Computed values

| Formula | Method | Adatom–Pd bond length (shortest) at the lowest-barrier diffusion transition state [Å] | Adatom z coordinate at the saddle point of the easiest hop, with the clean surface's topmost atom at z = 0 [Å] | Bader charge at the transition state of the lowest-barrier hop [e] | Unsigned Hirshfeld spin moment of the adatom in the transition state for the easiest hop [Bohr magnetons] |
|---|---|---|---|---|---|
| single Hf adatom on the Pd(111) surface | GGA-PBEsol | 2.34 | 1.68 | 1.37 | 0.00 |